According to DFT-HSE06, Sn substituting for Ge in FeGaGe in Fddd (1 in 12) (remark: doubtful: it includes the strain energy of another functional's geometry) has a ΔE_sub of 0.18 eV.